We ran DFT-r2SCAN on RbBa(CO3)2 in C2/c and found that its enthalpy of formation is -1.94 eV/atom.

We ran r2SCAN+rVV10 on C12H14ClN5O2S in P-1 and found that its electron effective mass along a direction 27° from [110] is 1.9 m_e, its electron effective mass along a direction 8° from [10−1] is 3.6 m_e and its electron effective mass along a direction 22° from [1−11] is 8.9 m_e.

We ran DFT-r2SCAN on Sn2Ag2Ca2Sr in R-3m and found that its atomic volume is 28.6 A^3/atom.

We ran DFT-r2SCAN on Tl2SrPbO6 in R3 and found that its electron DOS mass m_de is 0.19 m_e, its effective density of states at the conduction band edge at room temperature is 2.1e+18 per cm³, its splitting between the lowest and second-lowest conduction bands is 3.68 eV, its effective mass (holes) is 7.8 m_e, its valence band DOS mass is 18 m_e and its valence-band effective DOS at room temperature is 1.9e+21 per cm³.

We ran DFT-r2SCAN on Mg2Zn2In in P4/mbm and found that its atomic volume is 19.5 A^3/atom.

We ran r2SCAN+U on WTbBa2O6 in C2/m and found that its magnitude of the W spin magnetic moment with spin-orbit coupling, excluding 4f moments is 0.38 Bohr magnetons.

When Ga3RhY3Ge2 in P-62m is calculated with DFT-r2SCAN, the colour parameter L* is 77, the redness (a*) is 1, the CIELAB yellow-blue coordinate b* is -3 and the CIELAB chroma C* is 3.

When UPO5H in Cmce is calculated with r2SCAN+U, the conduction-band effective mass along a is 8.1 m_e and the c-axis electron effective mass is 43 m_e.